DFT results

We ran r²SCAN on In as a dilute alloying solute in HoMn4Al8 [#139] (remark: it replaces Al) and found that its heat of solution at saturation is 0.69 eV and its change of volume is 7.7 Å³ per solute atom.
When the point defect Vac_S in wurtzite-stannite Cu2CdSiS4 (site 4b at 0.22 0.84 0.87, in the growth that favours it most) is calculated with r2SCAN with HSE06 band edges, the formation energy with Fermi level at valence band top (charge +2) is 1.14 eV, the formation energy with Fermi level at valence band top (charge +1) is 2.03 eV, the formation energy with Fermi level at valence band top (charge 0) is 1.79 eV, the formation energy with Fermi level at valence band top (charge -1) is 3.73 eV and the formation energy with Fermi level at valence band top (charge -2) is 5.90 eV.
We ran r2SCAN with HSE06 band edges on the point defect Ga_Bi in Ca2BiGaO6 [#14] and found that its unpaired electrons (charge +2) is 0.00, its unpaired electrons (charge +1) is 1, its unpaired electrons (charge 0) is 0.00 and its unpaired electrons (charge -2) is 0.00.
We ran r²SCAN on the (0 0 1) surface of MnCo3Ga4 [#123] (Mn termination above Ga and, on the other side, Ga termination above Co, Ga, Co, Ga and Co) and found that its mean surface energy is 1.58 J/m² and its mean tensile surface stress averaged over directions is 1.2 N/m.
We ran r²SCAN on the (1 0 1) surface of Rh2O3(II)-type Al2O3 (O termination above Al) and found that its outer atoms move out from slab middle (O) is -0.37 Å.
We ran r²SCAN on the (10-11) surface of NdPt2B [#180] (Nd termination above NdPt) and found that its work function is 2.49 eV.
We ran r²SCAN on a self-trapped hole polaron in Ag2MgGeS4 [#82] (remark: no self-trapped carrier was found) and found that its trapping energy is 0.00 eV.
When the (H_i–H_i) defect complex in cubic Y2O3 is calculated with HSE (remark: shallow levels aren't counted), the highest stable charge is 2 e and the lowest stable charge is -2 e.
When Y5Hf3N8 [#166] is calculated with r²SCAN, the states at Fermi level with spin-orbit coupling is 0.20 per eV per atom and the cohesive energy with spin-orbit coupling is 6.77 eV/atom.
We ran r²SCAN on the point defect Vac_Rh^0 in CeRh3 [#221] (Rh-rich) and found that its formation energy is 1.31 eV.
We ran r²SCAN on the (1 0 0) surface of PbIn2S4 [#62] (Pb termination above S, from the bulk band edges) and found that its electron affinity is 3.69 eV.
We ran r2SCAN+rVV10 on the (1 1 -2) surface of SrNi(CN)4·5H2O [#12] (SrN2H2 termination above C2N2H3O2) and found that its calculated gap at face is 2.12 eV.